[r2SCAN+rVV10] glassy ZnSnO3, reaction Zn-O + H2 → Zn-H + H-O of one molecule with one Zn-O bond, at one 2.07 Å bond picked as typical, with the attacked Zn bonded to 4 O, and the leaving O to 3 Zn and 1 Sn at angles of 80°, 109° and 125° to the bond, with the molecule beside it, before it reacts (remark: a learned potential made the glass; other bonds change too): Bader charge of the attacked Zn = 1.29 e, Bader charge of the leaving O = -1.26 e, Bader charge of the molecule's attacking H = -0.04 e, Bader charge of the transferred H = 0.07 e